## MgNiIn5 (space group P4/mmm)
DFT (LDA) results
D(E) averaged from about 0.4 eV below to about 0.4 eV above E_F: 0.440 states/eV per atom

## Ti2In5 (space group P4/mbm), substitutional niobium impurity at the titanium site (NbTi), 1 in every 8 substituted
HSE03 results
D(E) averaged from about 0.4 eV below to about 0.4 eV above E_F: 0.496 states/eV per atom

## Pd2CuSn (space group P4/mmm), substitutional bismuth impurity at the tin site (BiSn), 1 in every 8 substituted
r²SCAN+SOC results
D(E) averaged from about 0.4 eV below to about 0.4 eV above E_F: 0.419 states/eV per atom

## Ba4Ag2O (space group P2_1/m), neutral missing barium atom (VBa) (14-fold site), 28-atom supercell
DFT (PBEsol) results
D(E) averaged from about 0.4 eV below to about 0.4 eV above E_F: 0.696 states/eV per atom

## U3Si (space group I4/mcm)
r²SCAN+SOC results
D(E) averaged from about 0.4 eV below to about 0.4 eV above E_F: 1.978 states/eV per atom

## NiAgAl3 (space group P3m1)
DFT (LDA) results
D(E) averaged from about 0.4 eV below to about 0.4 eV above E_F: 0.224 states/eV per atom

## La4Ge2As (space group I-42d)
WC results
D(E) averaged from about 0.4 eV below to about 0.4 eV above E_F: 0.743 states/eV per atom

## Cu15In4 (space group P4/mmm)
DFT (PBEsol) results
D(E) averaged from about 0.4 eV below to about 0.4 eV above E_F: 0.312 states/eV per atom